DFT results

rev-vdW-DF2 run on adsorbed H atom on the Si-terminated (10-12) surface of TaSi2 carrying 7.9 preadsorbed Si per nm², 1.53 nm² cell finished: d_min(H–Si), adsorbate H to surface Si = 1.69 angstrom, d_min(H–Ta), adsorbate H to surface Ta = 1.97 angstrom